DFT results

Q: What does hybrid DFT (HSE06) give for Ca3Pb(CO3)4 [R32, rhombohedral]?
A: The theoretical smallest direct gap is 5.91 eV, the theoretical fundamental gap including spin–orbit effects is 4.93 eV and the theoretical minimum direct band gap with spin-orbit coupling is 4.93 eV.

Task: estimate the hybrid DFT (HSE06) result for C15H26Br2N2Zn [P1, triclinic].
Answer: theoretical smallest direct gap 6.08 eV and theoretical fundamental gap including spin–orbit effects 6.00 eV

Q: What does hybrid DFT (HSE06) give for Tl3V5O14 [P31m, trigonal]?
A: The theoretical smallest direct gap is 2.94 eV, the theoretical fundamental gap including spin–orbit effects is 2.90 eV and the theoretical minimum direct band gap with spin-orbit coupling is 2.92 eV.

Task: estimate the hybrid DFT (HSE06) result for ZnAu2(SO4)4 [Fdd2].
Answer: theoretical smallest direct gap 3.60 eV, theoretical fundamental gap including spin–orbit effects 3.65 eV and theoretical minimum direct band gap with spin-orbit coupling 3.67 eV